Relaxed structures from a DFT study of a C vacancy near the interface of SiO2 on 4H-SiC(1-100)

They can include metastable forms and reference structures, such as a clean host or a free molecule. Learned potentials proposed many of the starting structures, and made any amorphous part.

A periodic cell (C79H4O69Si112, charge -1, net moment 1 μB), relaxed in r2SCAN:
264
Lattice="12.3112 0 0 0 10.0772 0 -0.1149 0.7693 25.09" pbc="T T T"
Si 4.473 5.271 0.142
Si 7.591 5.137 0.205
C 7.735 7.045 0.208
C 1.451 7.168 0.245
C 4.571 7.181 0.152
H 3.007 10.024 0.173
Si 1.412 5.275 0.326
C 10.705 7.01 0.421
Si 10.635 5.126 0.489
C 5.997 4.554 0.957
Si 6.06 2.679 1.101
Si 2.994 2.778 1.121
Si 3.028 7.753 1.131
Si 6.136 7.753 1.054
Si 12.252 2.639 1.178
Si 9.142 2.686 1.247
C 12.243 4.522 1.206
C 2.986 4.669 1.172
Si 9.174 7.72 1.239
Si 12.247 7.744 1.209
C 3.015 9.623 1.196
C 6.138 9.634 1.15
C 9.169 9.625 1.193
C 12.208 9.624 1.207
C 9.039 4.52 1.267
Si 1.475 0.188 2.047
Si 4.571 0.197 2.015
C 7.588 2.037 2.022
C 1.5 2.081 2.035
C 4.524 2.095 1.99
Si 7.636 0.167 2.082
Si 10.694 0.172 2.112
C 10.709 2.067 2.093
Si 6.141 5.16 2.785
C 6.132 7.11 2.848
Si 3.033 5.25 2.936
C 3.037 7.137 2.918
Si 12.228 5.189 2.981
C 9.161 7.084 2.993
C 12.264 7.092 2.966
Si 8.888 5.138 3.226
Si 7.641 2.744 3.746
Si 1.5 2.708 3.819
Si 4.567 2.721 3.781
C 1.496 4.597 3.845
C 4.586 4.603 3.778
Si 1.499 7.742 3.828
Si 4.6 7.749 3.768
Si 7.644 7.749 3.825
C 1.49 9.632 3.827
C 4.587 9.645 3.8
C 7.651 9.634 3.847
Si 10.723 2.709 3.854
C 10.687 4.579 3.869
Si 10.713 7.71 3.852
C 10.72 9.609 3.868
Si 3.044 0.19 4.692
Si 6.121 0.207 4.696
Si 9.19 0.19 4.737
Si 12.269 0.182 4.725
C 3.041 2.085 4.693
C 6.113 2.106 4.668
C 9.185 2.08 4.723
C 12.276 2.078 4.719
Si 4.639 5.239 5.544
Si 7.855 5.303 5.522
Si 1.531 5.23 5.615
Si 10.767 5.219 5.628
C 1.524 7.126 5.615
C 4.616 7.136 5.566
C 10.755 7.116 5.634
C 7.685 7.186 5.626
Si 6.158 2.734 6.425
C 6.211 4.619 6.377
Si -0.019 2.714 6.487
Si 3.062 2.719 6.46
Si 9.222 2.722 6.493
C -0.002 4.602 6.519
C 3.094 4.608 6.481
Si -0.02 7.747 6.508
Si 3.076 7.75 6.474
Si 6.148 7.771 6.475
Si 9.223 7.77 6.509
C -0.021 9.635 6.506
C 3.059 9.641 6.479
C 6.136 9.659 6.479
C 9.226 9.652 6.517
C 9.273 4.603 6.559
C 4.614 2.103 7.314
Si 4.603 10.283 7.346
C 1.518 2.088 7.36
C 7.676 2.096 7.355
C 10.767 2.099 7.406
Si 1.52 10.271 7.372
Si 7.68 10.282 7.369
Si 10.764 10.282 7.399
Si 6.175 5.241 8.183
C 6.163 7.132 8.244
Si -0.021 5.234 8.293
Si 3.086 5.233 8.265
Si 9.246 5.24 8.294
C -0.018 7.127 8.3
C 3.081 7.128 8.268
C 9.233 7.135 8.288
Si 1.511 2.708 9.125
Si 4.619 2.72 9.066
Si 7.681 2.722 9.118
C 4.649 4.608 9.141
C 7.679 4.609 9.104
Si 4.641 7.743 9.136
C 4.613 9.63 9.12
C 7.694 9.647 9.149
Si 10.772 2.727 9.191
C 1.523 4.598 9.154
C 10.762 4.617 9.245
Si 1.534 7.752 9.153
Si 7.694 7.761 9.152
Si 10.751 7.761 9.194
C 1.52 9.64 9.159
C 10.774 9.65 9.184
C 3.078 2.059 9.912
C 6.128 2.082 9.96
C 9.213 2.092 10.027
Si 3.08 10.238 10.005
Si 6.144 10.276 9.993
Si 9.231 10.286 10.047
C 0.008 2.108 10.114
Si -0.004 10.282 10.085
Si 7.666 5.246 10.846
Si 1.511 5.244 10.917
C 1.54 7.136 10.938
C 4.684 7.125 10.928
C 7.698 7.145 10.944
Si 4.677 5.231 10.962
Si 10.745 5.268 11.035
C 10.733 7.161 11.01
Si 3.06 2.709 11.607
Si 6.087 2.686 11.71
C 3.064 4.597 11.742
Si 9.227 2.698 11.797
C 9.141 4.575 11.786
Si 3.132 7.705 11.776
Si -0.007 7.773 11.817
Si 6.191 7.811 11.831
C 3.092 9.577 11.797
C 6.154 9.685 11.766
C 9.236 9.704 11.842
Si 0.007 2.764 11.928
C 6.226 4.559 11.86
C -0.016 4.659 11.94
Si 9.193 7.826 11.88
C -0.001 9.636 11.888
C 1.634 2.059 12.648
C 4.536 2.097 12.593
C 7.621 2.126 12.636
C 10.754 2.097 12.72
Si 1.586 10.232 12.687
Si 4.609 10.284 12.653
Si 7.664 10.337 12.676
Si 10.777 10.3 12.79
O 8.71 4.952 13.16
O 3.308 6.934 13.234
O -0.039 7.115 13.324
Si 3.019 5.341 13.449
Si 7.165 4.456 13.524
O 6.394 7.502 13.465
O 8.988 7.572 13.517
Si 0.112 5.515 13.619
H 10.686 2.487 13.745
O 7.32 2.844 13.891
O 2.142 2.529 13.952
Si 3.786 2.778 14.124
H 4.641 9.83 14.06
O 1.594 5.254 14.203
O 1.73 9.731 14.225
O 7.622 9.728 14.195
O 4.028 4.405 14.33
Si 7.666 8.097 14.338
O 10.825 9.828 14.364
O 11.402 5.098 14.8
O 6.659 5.127 14.872
O 4.211 2.075 15.492
O 2.794 7.747 15.737
Si 1.76 9.004 15.662
O 7.655 7.813 15.934
Si 11.189 9.408 15.889
O 0.237 8.515 15.958
O 11.021 3.095 16.443
Si 11.333 4.684 16.36
Si 6.105 5.165 16.385
O 5.071 6.415 16.455
O 9.957 8.677 16.609
O 11.526 0.615 16.791
Si 3.983 7.531 16.831
O 2.275 10.098 16.757
Si 4.193 2.838 16.919
O 5.479 3.79 16.966
O 2.945 3.855 17.082
O 0.443 4.934 17.137
O 10.112 5.446 17.076
O 4.621 9.03 17.1
Si 8.507 8.347 17.246
O 7.407 5.278 17.288
Si 11.689 2.033 17.466
O 0.925 2.428 17.726
Si 3.581 10.15 17.73
Si 1.527 3.931 17.835
O 4.164 1.575 17.941
Si 8.796 5.528 18.019
O 7.769 9.628 17.969
O 3.238 7.105 18.212
O 8.686 7.139 18.35
O 11.002 2.127 18.917
O 8.895 4.35 19.147
O 3.18 9.59 19.198
O 1.81 4.346 19.367
Si 8.001 10.192 19.511
Si 3.325 8.007 19.561
O 9.572 9.781 19.642
O 7.868 1.778 19.777
O 4.812 7.759 20.132
Si 8.544 3.238 20.316
O 11.688 8.16 20.326
Si 11.26 2.148 20.52
O 2.075 7.596 20.472
O 6.994 9.303 20.479
Si 10.665 9.365 20.757
Si 1.178 4.343 20.857
O 0.175 3.083 20.974
O 0.359 5.738 21.036
O 11.534 10.713 21.036
O 9.886 2.769 21.097
Si 0.593 7.343 21.066
Si 6.093 8.048 21.077
O 6.922 6.661 21.241
O 7.768 4.173 21.422
O 2.385 4.137 21.939
O 9.698 8.961 21.973
Si 7.806 5.638 22.163
O 9.246 6.421 22.313
O 5.451 8.312 22.527
O 0.587 7.897 22.567
Si 9.377 7.863 23.089
O 2.899 8.95 23.116
Si 2.669 4.507 23.492
Si 4.439 8.909 23.619
O 7.347 5.445 23.711
O 3.996 5.451 23.709
Si 1.369 8.779 23.659
O 0.737 10.295 23.693
O 4.946 10.47 23.72
O 10.468 0.845 23.9
O 7.629 0.883 23.864
O 1.365 5.39 23.914
O 7.99 8.21 23.903
O 10.642 8.065 24.084
H 10.49 5.458 24.169
Si 6.147 1.094 24.55
Si 11.952 1.023 24.584
Si 9.048 1.19 24.623
O 2.821 3.258 24.558
O 5.911 2.7 24.714
O 12.185 2.642 24.782
O 9.076 2.814 24.827

A periodic cell (C79H4O69Si112), relaxed in r2SCAN:
264
Lattice="12.3112 0 0 0 10.0772 0 -0.1149 0.7693 25.09" pbc="T T T"
Si 7.646 5.148 0.206
Si 4.573 5.273 0.225
C 7.773 7.047 0.218
C 1.517 7.173 0.246
C 4.63 7.184 0.166
H 3.062 10.028 0.175
Si 10.798 5.121 0.327
Si 1.518 5.285 0.316
C 10.765 7.006 0.384
Si 3.062 2.78 1.131
C 9.2 4.49 1.061
Si 3.079 7.763 1.136
Si 6.177 7.772 1.063
Si 0.021 2.629 1.151
Si 6.14 2.689 1.155
Si 9.234 2.651 1.168
C 0.028 4.515 1.167
C 6.14 4.582 1.159
C 3.065 4.673 1.203
Si 9.224 7.686 1.229
Si 12.302 7.743 1.184
C 3.072 9.63 1.199
C 9.222 9.595 1.182
C 12.265 9.619 1.191
C 6.189 9.652 1.158
Si 1.525 0.186 2.041
Si 4.619 0.212 2.023
C 7.69 2.043 2.012
C 1.563 2.078 2.032
C 4.588 2.109 2.01
Si 7.699 0.163 2.074
Si 10.749 0.152 2.089
C 10.779 2.052 2.061
Si 9.187 4.961 2.912
Si -0.001 5.186 2.937
C 12.292 7.083 2.942
C 3.062 7.151 2.927
C 6.131 7.174 2.872
Si 3.053 5.263 2.958
Si 6.111 5.308 3.047
C 9.166 6.977 2.981
Si 7.87 2.761 3.715
Si 1.55 2.705 3.814
Si 4.618 2.738 3.796
Si 10.806 2.67 3.829
C 1.527 4.595 3.844
C 4.564 4.62 3.841
C 10.787 4.551 3.814
Si 1.515 7.747 3.825
Si 7.663 7.737 3.82
Si 10.735 7.674 3.833
Si 4.598 7.793 3.8
C 1.522 9.632 3.821
C 7.701 9.626 3.836
C 10.751 9.577 3.842
C 4.621 9.682 3.813
C 6.224 2.187 4.638
Si -0.014 0.163 4.717
Si 3.065 0.203 4.701
Si 6.175 0.242 4.686
Si 9.235 0.161 4.727
C 9.28 2.04 4.716
C 0.018 2.059 4.709
C 3.085 2.096 4.701
Si 7.509 5.32 5.522
Si 1.488 5.233 5.616
Si 4.547 5.25 5.609
Si 10.719 5.217 5.574
C 1.504 7.128 5.61
C 4.585 7.149 5.582
C 10.737 7.106 5.613
C 7.644 7.181 5.611
Si 6.144 2.739 6.438
C 9.133 4.608 6.385
Si 3.044 2.722 6.471
Si 9.206 2.715 6.463
Si 12.279 2.708 6.478
C 3.023 4.611 6.51
C 6.073 4.619 6.485
C 12.248 4.598 6.492
Si 12.27 7.744 6.502
Si 3.045 7.76 6.488
Si 6.113 7.794 6.48
Si 9.202 7.755 6.494
C 3.045 9.648 6.48
C 9.216 9.638 6.503
C 12.278 9.632 6.498
C 6.131 9.681 6.467
C 4.599 2.104 7.311
C 7.669 2.1 7.343
Si 4.587 10.289 7.348
C 1.497 2.09 7.358
C 10.745 2.104 7.387
Si 1.502 10.273 7.375
Si 7.674 10.284 7.366
Si 10.748 10.279 7.391
Si 9.17 5.242 8.218
Si 6.1 5.253 8.242
C 6.128 7.146 8.246
Si 3.033 5.239 8.292
Si 12.245 5.234 8.274
C 3.048 7.134 8.275
C 9.196 7.13 8.263
C 12.262 7.127 8.288
Si 1.479 2.711 9.127
Si 4.59 2.725 9.073
Si 7.658 2.724 9.113
C 7.638 4.612 9.085
Si 4.607 7.754 9.146
Si 7.664 7.767 9.148
C 4.589 9.637 9.117
C 7.674 9.651 9.14
Si 10.741 2.726 9.176
C 1.469 4.601 9.154
C 4.591 4.613 9.174
C 10.699 4.617 9.181
Si 1.499 7.756 9.157
Si 10.719 7.758 9.18
C 1.492 9.643 9.156
C 10.748 9.649 9.173
C 3.048 2.064 9.908
C 6.104 2.087 9.953
C 9.188 2.094 10.016
Si 3.052 10.244 10.006
Si 6.122 10.281 9.991
Si 9.209 10.288 10.045
C -0.026 2.111 10.106
Si -0.033 10.283 10.085
Si 7.636 5.251 10.836
Si 1.466 5.248 10.921
C 1.504 7.139 10.936
C 4.651 7.13 10.932
C 7.669 7.149 10.933
Si 4.633 5.236 10.985
Si 10.699 5.271 11.002
C 10.698 7.163 10.989
Si 3.027 2.714 11.609
Si 6.058 2.692 11.708
C 3.019 4.602 11.747
Si 9.2 2.698 11.789
C 9.108 4.574 11.764
Si 3.097 7.712 11.778
Si -0.045 7.775 11.812
Si 6.163 7.817 11.831
C 3.065 9.584 11.792
C 6.129 9.691 11.759
C 9.211 9.707 11.837
Si -0.028 2.766 11.925
C 6.197 4.565 11.852
C 12.244 4.662 11.923
Si 9.164 7.83 11.874
C -0.03 9.638 11.885
C 1.6 2.061 12.646
C 4.506 2.105 12.588
C 7.594 2.13 12.627
C 10.722 2.1 12.716
Si 1.559 10.232 12.69
Si 4.583 10.291 12.651
Si 7.639 10.342 12.673
Si 10.751 10.304 12.795
O 8.69 4.96 13.138
O 3.265 6.94 13.234
O 12.214 7.114 13.315
Si 7.147 4.464 13.515
Si 2.973 5.347 13.454
O 6.372 7.511 13.461
O 8.963 7.575 13.508
Si 0.057 5.516 13.617
H 10.652 2.495 13.74
O 2.111 2.534 13.947
O 7.302 2.851 13.881
Si 3.755 2.787 14.124
H 4.621 9.834 14.055
O 1.542 5.257 14.191
O 1.722 9.721 14.22
O 7.6 9.734 14.189
O 3.989 4.416 14.328
Si 7.645 8.104 14.338
O 10.814 9.838 14.369
O 11.37 5.095 14.816
O 6.637 5.14 14.855
O 4.192 2.084 15.486
O 2.792 7.74 15.746
Si 1.759 9 15.665
O 7.642 7.822 15.931
Si 11.183 9.413 15.895
O 0.233 8.521 15.958
Si 11.339 4.686 16.383
Si 6.115 5.164 16.382
O 11.022 3.1 16.472
O 5.08 6.412 16.468
O 9.953 8.669 16.603
O 11.513 0.615 16.809
Si 3.988 7.527 16.836
O 2.28 10.098 16.753
Si 4.201 2.841 16.918
O 5.496 3.782 16.952
O 2.965 3.87 17.097
O 0.46 4.933 17.142
O 10.139 5.459 17.121
O 4.626 9.028 17.095
Si 8.501 8.352 17.242
O 7.438 5.26 17.255
Si 11.707 2.033 17.48
O 0.95 2.423 17.707
Si 3.589 10.151 17.724
Si 1.542 3.928 17.841
O 4.176 1.574 17.933
Si 8.8 5.533 18.029
O 7.781 9.643 17.966
O 3.255 7.105 18.224
O 8.662 7.144 18.35
O 11.059 2.142 18.949
O 8.883 4.369 19.175
O 3.191 9.595 19.197
O 1.82 4.323 19.382
Si 8.03 10.198 19.506
Si 3.339 8.016 19.566
O 9.603 9.782 19.626
O 7.905 1.78 19.799
O 4.822 7.773 20.156
Si 8.569 3.244 20.338
O 11.701 8.146 20.363
O 2.092 7.606 20.482
O 7.026 9.304 20.474
Si 11.3 2.157 20.553
Si 10.678 9.363 20.756
Si 1.233 4.328 20.889
O 0.229 3.066 21.042
O 9.924 2.797 21.113
O 0.41 5.723 21.077
Si 0.621 7.332 21.084
Si 6.121 8.057 21.071
O 11.538 10.71 21.064
O 6.938 6.659 21.243
O 7.781 4.16 21.463
O 2.481 4.147 21.949
O 9.672 8.95 21.947
Si 7.785 5.629 22.186
O 9.229 6.4 22.388
O 5.514 8.334 22.538
O 0.625 7.884 22.591
Si 9.37 7.876 23.083
O 2.96 8.936 23.115
Si 2.797 4.504 23.5
Si 4.497 8.918 23.622
O 7.271 5.459 23.733
Si 1.431 8.774 23.652
O 0.809 10.293 23.686
O 4.977 10.489 23.747
O 4.159 5.393 23.802
O 10.53 0.813 23.882
O 7.66 0.874 23.86
O 1.516 5.429 23.903
O 7.995 8.231 23.919
H 10.783 5.494 24.002
O 10.642 8.12 24.062
Si 12.012 1.013 24.561
Si 6.188 1.118 24.557
Si 9.1 1.139 24.589
O 2.886 3.254 24.575
O -0.064 2.633 24.76
O 5.982 2.732 24.753
O 9.147 2.764 24.771

A periodic cell (C79H4O69Si112), relaxed in r2SCAN:
264
Lattice="12.3112 0 0 0 10.0772 0 -0.1149 0.7693 25.09" pbc="T T T"
Si 4.475 5.261 0.149
Si 7.599 5.146 0.23
C 7.756 7.048 0.212
C 1.46 7.173 0.24
C 4.584 7.165 0.16
H 3.011 10.015 0.168
Si 1.426 5.283 0.31
C 10.718 7.026 0.411
Si 10.65 5.144 0.493
C 6.007 4.529 0.978
Si 6.042 2.653 1.077
Si 2.987 2.77 1.115
Si 3.035 7.749 1.127
Si 6.155 7.714 1.061
Si 12.259 2.653 1.168
C 12.257 4.539 1.201
C 2.989 4.663 1.173
Si 9.198 7.764 1.212
Si 12.263 7.761 1.2
C 3.017 9.616 1.192
C 6.143 9.606 1.158
C 12.211 9.64 1.199
C 9.175 9.657 1.184
Si 9.139 2.698 1.268
C 9.051 4.55 1.332
Si 1.478 0.192 2.042
Si 4.57 0.177 2.013
C 7.569 2.042 2.011
C 1.495 2.085 2.034
C 4.514 2.079 1.99
Si 7.633 0.167 2.076
Si 10.703 0.198 2.103
C 10.712 2.091 2.087
Si 6.08 5.003 2.83
Si 3.021 5.244 2.933
C 6.195 7.003 2.872
C 3.052 7.129 2.916
Si 12.28 5.218 2.971
C 12.286 7.119 2.961
C 9.223 7.162 2.979
Si 9.15 5.288 3.175
Si 7.456 2.775 3.703
Si 1.485 2.711 3.818
Si 4.513 2.688 3.789
Si 10.711 2.737 3.842
C 1.505 4.601 3.848
C 4.533 4.572 3.795
Si 4.62 7.707 3.777
Si 7.67 7.749 3.824
Si 1.519 7.754 3.83
C 1.488 9.639 3.823
C 4.589 9.61 3.792
C 7.643 9.636 3.837
C 10.761 4.615 3.871
Si 10.757 7.773 3.86
C 10.719 9.664 3.867
Si 3.04 0.172 4.695
Si 6.104 0.182 4.698
Si 9.163 0.241 4.715
Si 12.272 0.207 4.729
C 3.008 2.066 4.7
C 6.048 2.067 4.68
C 12.253 2.1 4.719
C 9.106 2.19 4.669
Si 7.854 5.317 5.52
Si 1.537 5.239 5.62
Si 4.625 5.228 5.556
Si 10.795 5.25 5.639
C 1.53 7.133 5.614
C 4.619 7.123 5.571
C 10.768 7.144 5.627
C 7.701 7.185 5.612
Si 6.14 2.726 6.429
C 6.216 4.615 6.358
Si -0.025 2.728 6.49
Si 3.051 2.714 6.467
Si 9.201 2.749 6.479
C 0.005 4.616 6.523
C 3.09 4.605 6.487
C 9.275 4.628 6.53
Si -0.008 7.765 6.514
Si 3.079 7.75 6.482
Si 6.15 7.765 6.475
Si 9.235 7.796 6.501
C 3.058 9.639 6.48
C -0.02 9.652 6.503
C 6.136 9.65 6.477
C 9.221 9.687 6.494
C 4.605 2.102 7.316
C 7.667 2.107 7.345
C 1.508 2.095 7.361
C 10.751 2.118 7.387
Si 1.52 10.278 7.377
Si 4.601 10.28 7.35
Si 7.676 10.292 7.368
Si 10.761 10.3 7.394
Si 6.175 5.245 8.183
C 6.167 7.134 8.237
Si -0.017 5.247 8.3
Si 3.083 5.236 8.274
Si 9.245 5.261 8.285
C -0.015 7.14 8.298
C 3.082 7.131 8.269
C 9.236 7.156 8.275
Si 1.506 2.716 9.13
Si 4.614 2.723 9.07
Si 7.678 2.73 9.117
C 4.65 4.612 9.134
C 7.683 4.618 9.091
Si 4.643 7.747 9.138
C 4.613 9.634 9.119
C 7.693 9.657 9.141
Si 10.764 2.739 9.185
C 1.522 4.606 9.157
C 10.758 4.63 9.23
Si 1.537 7.761 9.159
Si 7.695 7.772 9.151
Si 10.754 7.775 9.193
C 1.519 9.648 9.159
C 10.772 9.664 9.175
C 3.074 2.066 9.911
C 6.126 2.09 9.956
C 9.209 2.102 10.02
Si 3.079 10.245 10.01
Si 6.144 10.283 9.994
Si 9.23 10.296 10.047
C 0 2.119 10.107
Si -0.006 10.292 10.086
Si 7.666 5.255 10.842
Si 1.511 5.252 10.923
C 1.541 7.143 10.938
C 4.686 7.13 10.924
C 7.7 7.153 10.935
Si 4.678 5.237 10.965
Si 10.744 5.278 11.032
C 10.733 7.172 11.002
Si 3.058 2.716 11.61
Si 6.085 2.693 11.71
C 3.065 4.604 11.739
Si 9.226 2.705 11.795
C 9.141 4.582 11.778
Si 3.134 7.713 11.777
Si -0.008 7.782 11.817
Si 6.192 7.818 11.829
C 3.093 9.584 11.796
C 6.155 9.692 11.762
C 9.236 9.713 11.837
Si 0.003 2.772 11.929
C 6.228 4.566 11.852
C -0.02 4.667 11.937
Si 9.194 7.836 11.878
C -0.002 9.645 11.885
C 1.631 2.065 12.646
C 4.535 2.104 12.591
C 7.621 2.132 12.631
C 10.752 2.104 12.718
Si 1.586 10.238 12.692
Si 4.61 10.291 12.655
Si 7.664 10.344 12.676
Si 10.776 10.307 12.793
O 8.711 4.962 13.15
O 3.312 6.94 13.231
O -0.046 7.123 13.32
Si 7.168 4.465 13.521
Si 3.019 5.349 13.45
O 6.397 7.507 13.459
O 8.988 7.578 13.511
Si 0.107 5.524 13.622
H 10.681 2.497 13.743
O 2.14 2.539 13.948
O 7.321 2.852 13.884
Si 3.785 2.784 14.125
H 4.645 9.834 14.059
O 1.591 5.263 14.195
O 1.732 9.732 14.225
O 7.622 9.732 14.192
O 4.028 4.411 14.327
Si 7.667 8.102 14.339
O 10.824 9.83 14.362
O 11.399 5.106 14.804
O 6.656 5.135 14.864
O 4.215 2.075 15.487
O 2.796 7.744 15.736
Si 1.762 9.002 15.665
O 7.656 7.815 15.932
Si 11.189 9.408 15.89
O 0.238 8.515 15.954
O 11.029 3.097 16.439
Si 11.339 4.686 16.365
Si 6.112 5.164 16.383
O 5.077 6.412 16.453
O 9.956 8.677 16.609
O 11.527 0.615 16.789
Si 3.988 7.528 16.828
O 2.279 10.094 16.762
Si 4.203 2.835 16.918
O 5.489 3.786 16.959
O 2.955 3.853 17.078
O 0.455 4.934 17.131
O 10.125 5.443 17.097
O 4.627 9.026 17.093
Si 8.507 8.345 17.248
O 7.421 5.271 17.274
Si 11.697 2.034 17.462
O 0.932 2.427 17.722
Si 3.591 10.146 17.728
Si 1.536 3.929 17.828
O 4.175 1.571 17.937
Si 8.799 5.525 18.024
O 7.767 9.623 17.975
O 3.249 7.101 18.212
O 8.682 7.136 18.352
O 11.01 2.13 18.915
O 8.882 4.353 19.164
O 3.201 9.585 19.201
O 1.819 4.343 19.362
Si 8.005 10.185 19.515
Si 3.34 8.001 19.56
O 9.578 9.777 19.64
O 7.873 1.769 19.793
O 4.823 7.743 20.142
Si 8.55 3.23 20.325
O 11.696 8.155 20.324
Si 11.271 2.147 20.515
O 2.089 7.596 20.475
O 7.008 9.288 20.491
Si 10.677 9.363 20.748
Si 1.189 4.338 20.849
O 0.187 3.078 20.979
O 0.373 5.734 21.041
O 11.544 10.71 21.034
O 9.898 2.765 21.1
Si 0.605 7.34 21.057
Si 6.107 8.03 21.079
O 6.938 6.644 21.265
O 7.785 4.155 21.455
O 2.401 4.133 21.934
O 9.71 8.961 21.971
Si 7.823 5.622 22.181
O 9.262 6.411 22.332
O 5.466 8.28 22.538
O 0.593 7.897 22.563
Si 9.393 7.863 23.081
O 2.91 8.937 23.122
Si 2.683 4.497 23.482
Si 1.375 8.781 23.646
Si 4.45 8.884 23.614
O 4.021 5.427 23.724
O 7.385 5.434 23.748
O 0.744 10.299 23.69
O 4.953 10.443 23.718
O 7.637 0.894 23.866
O 10.47 0.876 23.897
O 1.387 5.396 23.906
O 8.009 8.212 23.912
O 10.664 8.063 24.075
H 10.439 5.435 24.191
Si 6.148 1.066 24.543
Si 11.961 1.038 24.57
Si 9.052 1.226 24.613
O 2.816 3.251 24.557
O 5.887 2.67 24.704
O 12.189 2.659 24.776
O 9.064 2.854 24.838
